DFT results

compound & space group & system & functional & remark & result \\
\hline
rutile MgF2 & P42/mnm & Au on Mg's site & r²SCAN & - & net atomic charge of Au from Bader analysis, defect charge state +2 1.93 e; net atomic charge of Au from Bader analysis, defect charge state +1 1.66 e; net atomic charge of Au from Bader analysis, defect charge state 0 1.24 e; net atomic charge of Au from Bader analysis, defect charge state -1 0.67 e; net atomic charge of Au from Bader analysis, defect charge state -3 -0.74 e \\
protonolysis reaction MoBr$_{4}$ + (CH$_{3}$)$_{3}$CNH$_{2}$ → Mo((CH$_{3}$)$_{3}$CNH)Br$_{3}$ + HBr in the gas phase & - & - & ωB97M-V//ωB97X-D3(BJ) & - & Eckart κ(T) for the highest transition state at T = 100 °C 1.1; Eckart κ(T) for the highest transition state at T = 200 °C 1.1; Eckart κ(T) for the highest transition state at T = 300 °C 1.1; Eckart κ(T) for the highest transition state at T = 400 °C 1 \\
initially bare MgO(100), then modified (O replaced by 2 F: 5.7 per nm²) & - & recoil ejection of F from the surface, kick along the outward normal to the F atom, which has 3 F-Mg bonds to the surface and is outermost, 1.41 nm² cell at 0 K, one trajectory after a recoil of 10.26 eV & r2SCAN molecular dynamics & the fragment may still share charge with the slab where its flight was stopped & height of the F atom above its initial position at 5.31 fs 0.54 Å; height of the F atom above its initial position at 10.78 fs 1.08 Å; height of the F atom above its initial position at 15.6 fs 1.52 Å; height of the F atom above its initial position at 21.82 fs 2.05 Å; height of the F atom above its initial position at 28.63 fs 2.58 Å; height of the F atom above its initial position at 34.81 fs 3.01 Å \\
reaction of OH⁻ with the SiGe oxide model cluster Ge(OH)$_{3}$-OSiH$_{3}$ in water that breaks the Ge–O bond & - & no further explicit waters, etchant at 1 mol/L, associative path & PBE0-D3(BJ)/SMD//B3LYP-D4 & this method missed its lab check; with so few waters the barrier may be far off & largest free energy barrier at 25 °C measured from the reactants or any preceding minimum 44.7 kJ mol⁻¹; log10 of the pseudo-first-order Eyring rate constant per bond in s⁻¹ at 25 °C and 1 mol/L etchant 5.0 \\
HfO$_{2}$/SiO$_{2}$ dielectric stack on the (001) surface of Si$_{0.75}$Ge$_{0.25}$ constrained in plane to the Si lattice constant & - & Si atom (bonded to 1 O at 1.61 Å, 1 Br at 2.23 Å and 2 Ge at 2.36 to 2.37 Å; bonded to the added Br; 0.4 Å into the Si0.75Ge0.25 from the Si0.75Ge0.25/SiO2 interface at the channel's lower face) at a Si dangling bond (backed by two Ge and one O) with added Br (charge 0; 0.6 Å into the amorphous SiO2 from the Si0.75Ge0.25/SiO2 interface at the channel's lower face) in a stack & PBEsol ΔSCF on HSE06 geometries & atoms' shifts narrowly missed their lab check; one small model of the interface; the alloy is an ordered stand-in; the frozen core made Si's shifts 12% too large in test molecules & Si 2p binding energy shift with respect to the same atom without the defect 0.56 eV; contribution of initial-state effects to the silicon 2p XPS shift compared with the same atom without the defect 0.68 eV; core-hole screening contribution to the Si 2p shift with respect to the same atom in the absence of the defect -0.12 eV \\
I in place of one Ni atom 5.0 Å below the Ni/Si-terminated NiSi(010) surface & - & axes b < a < c & RPBE on rescaled rev-vdW-DF2 geometries & the same calculation in rev-vdW-DF2 missed its lab check on pure metals; metastable, as a structure with a displaced host atom lies lower & substitution energy with I referenced to HI(g) − ½ H$_{2}$(g) and Ni to ferromagnetic bulk Ni 6.54 eV \\
bare AlN(10-10) & - & I atom (in H2ISi; bonded to Si, and to Al of the surface) of reacted SiH2I2 (split into H2ISi (on Al and N) and I (on Al)), coverage 1.08 per nm² & r2SCAN ΔSCF on r2SCAN+rVV10 geometries & not checked against measurements; other products may be lower & I 3d5/2 core-level shift (CLS) from the line of I bound to Si in gas-phase SiH$_{2}$I$_{2}$ -1.33 eV; initial-state component of the I 3d5/2 binding energy shift with respect to I bound to Si in gaseous SiH$_{2}$I$_{2}$ 0.10 eV; final-state component ΔE$_{final}$ of the I 3d5/2 shift from I bonded to Si in SiH$_{2}$I$_{2}$ gas -1.43 eV \\
Ge(111) with every top Ge atom bearing a single Br & - & etch step (*Ge)3GeBr + NH3(g) → (*Ge)3Ge(NH2) + HBr(g) (NH3 replacing Br), in-plane supercell area: 1.25 nm2 & r2SCAN+rVV10 & other bonds change too & ZPE correction to the activation energy from the adsorbed state 0.10 eV; ΔZPE‡ (separated reactants → TS) 0.14 eV; ΔZPE of reaction (separated reactants → separated products) -0.10 eV \\
the reaction SiH2I2* → SiH2I* + I* on Ni-terminated δ-Ni2Si(100) (axes b < a < c) precovered with 5.7 CO per nm² & - & 1.05 nm² cell & harmonic transition-state theory on r2SCAN+rVV10//rev-vdW-DF2 & the same calculation in rev-vdW-DF2 missed its lab check on clean surfaces' barriers; the layer rearranges into a higher form than its reference, and a lower one may exist; it may split as it lands & log10 k$_{fwd}$ (s⁻¹) at 200 °C 7.0; log10 k$_{fwd}$ (s⁻¹) at 300 °C 8.1; log10 k$_{fwd}$ (s⁻¹) at 400 °C 8.8 \\
clean TiN(100) surface & - & surface Ti atom (bonded to 5 N, and to N of the adsorbate; level with the adsorbate-free surface's top heavy atom; one of 3 alike) beside intact adsorbed Hf(NEtMe)4, adsorbed at an areal density of 0.56/nm² & PBEsol ΔSCF on r2SCAN+rVV10 geometries & its lab check passed, but had no case like this & ΔBE(Ti 2p3/2) vs. the substrate peak 0.13 eV \\
the intermediate in the aqueous cleavage of the Si-N bond of Si(NH2)2-NH in the ring Si(NH2)2NH(SiH2NH)3 (a cluster model of silicon nitride) by OH⁻ & - & 3 further explicit waters, etchant at 1 mol/L, associative path; at this point: adduct & ωB97M-V/SMD//B3LYP-D4 & - & Si(central)–N(leaving) Wiberg index 0.72; central Si atomic charge (IAO) 1.68 e; partial charge on the leaving nitrogen from intrinsic atomic orbital analysis -1.17 e; Si-O Wiberg bond order (new bond) 0.40 \\
zirconium(IV) silicate & I4$_{1}$/amd & interstitial H complexed with interstitial H (H$_\text{i}$–H$_\text{i}$), charge -1, spin 1/2, about C1 symmetry, nucleus: O with 1 Si at 1.61 Å and 2 Zr at 2.22 to 2.23 Å, 2.23 Å from the atom with the most spin & HSE06 & this charge is never the stable one & isotropic ¹⁷O HFCC 5.27 MHz; anisotropic ¹⁷O hyperfine coupling constant b (A∥ = a + 2b) -0.86 MHz; net unpaired spin inside the atomic Voronoi polyhedron 0.021 electrons; integrated s spin density inside the atomic PAW sphere -0.001 electrons; PAW-sphere p spin population of the atom -0.004 electrons \\
Ga-Zn-O in the amorphous phase (Ga:Zn at. ratio 1:5) & - & O atom (bonded to 3 Zn; to 4 Zn without the defect; 2.97 Å from the defect) at an O vacancy holding one H (charge +1; as H on metal; the missing O was bonded to 5 Zn; nearest metals Zn at 1.9 Å, Zn at 2.3 Å, Zn at 2.3 Å, Zn at 2.4 Å and Zn at 2.7 Å) & r²SCAN & not checked against measurements; a learned potential made the glass; without the cell's charged background, about 0.2 eV higher per unit of positive charge; with the core hole its sign may differ & initial-state O 1s core-level shift (CLS) from the mean O binding energy in the defect-free film -0.65 eV; initial-state O 1s core-level binding energy shift relative to the same atom in the defect-free structure -0.11 eV \\
bare (010) β-Ga$_{2}$O$_{3}$ & - & Cl atom (bonded to 2 Ga of the surface) of reacted BCl3 (split into BCl2 (on Ga and O) and Cl (on Ga)), adsorbed at an areal density of 0.73/nm² & PBEsol ΔSCF on r2SCAN+rVV10 geometries & not checked against measurements; the surface is metastable, as it has a lower form; other products may be lower & Cl 2p3/2 core-level shift (CLS) from the line of Cl bound to B in gas-phase BCl$_{3}$ -1.68 eV \\
IrAl & Pm$\bar{3}$m & interstitial O complexed with a vacant Al site (O$_\text{i}$–Va$_\text{Al}$) & PBEsol + defect scattering theory & not checked against measurements; only metastable, as the same atoms are lower as a pair & residual resistivity increase per at.% of defects, dilute limit 40.1 μΩ cm per at.% \\
ferroelectric LiNbO3 & R3c & interstitial K & DD-RSH-CAM & a lower state may be missing; the guest may have taken a host atom's site; this method missed its lab check on levels & ZPL for capture of a valence-band hole (initial charge state 0) 5.12 eV; structural relaxation energy after a defect of charge 0 captures a hole 0.52 eV; ⟨ħω⟩ (h⁺ capture, initial q = 0) 53 meV; lower bound to the Huang-Rhys S factor for hole capture at a centre in charge state 0 9.8; ΔE$_{b}$ (classical, nonradiative hole capture, q = 0) 10.14 eV; PL band maximum ħω_max for radiative capture of a VBM hole in charge state 0 4.60 eV \\